Simulation summary

Task: estimate the PBEsol result for the band of the O-H stretch of weakly hydrogen-bonded OH bonded to Si (the higher in wavenumber of 2 such; 3 modes per cell) at the reacting site before the step O-H* + HfCp2Cl2 → O-Hf(C5H5)2Cl* + HCl on α-cristobalite SiO2(101) with 4.9 single silanols per nm² (1.6 nm² cell) (remark: not checked against measurements; rough, from few k-points).
Answer: in-plane IR intensity per cell (x + y) 1200 km/mol

Task: estimate the r2SCAN+rVV10 result for the band of the antisymmetric C-H stretch of CH2 bonded to C and N (the lower in wavenumber of 2 such; one mode per cell) at the reacting site after the step O-H* + Hf(NEtMe)4 → O-Hf(NEtMe)3* + HNEtMe on 2×1-reconstructed (100) face of silicon with each row consisting of identically oriented OH–Si–Si–H dimers (1.2 nm² surface cell) (remark: not checked against measurements; the product may have lower forms).
Answer: absolute IR intensity A per cell (E-field perpendicular to the surface) 7.7 km/mol